First-principles data

| Crystal | Case | Theory | Pt–C distance (bond broken in the reaction) [Å] | Mayer bond order of the reaction's scissile Pt–C bond | Al–N distance (bond broken in the reaction) [Å] | Mayer bond order of the reaction's scissile Al–N bond | Platinum–nitrogen distance for the bond that the reaction forms [Å] | Mayer bond order of the new Pt–N bond made by the reaction |
|---|---|---|---|---|---|---|---|---|
| product complex of the gas-phase ligand exchange Pt(CH3)2(cod) + Al(N(CH3)2)3 → Pt(N(CH3)2)(CH3)(cod) + Al(N(CH3)2)2(CH3) | singlet; cod: 1,5-cyclooctadiene | ωB97X-D3(BJ) | 3.43 | 0.04 | 2.03 | 0.56 | 2.10 | 0.47 |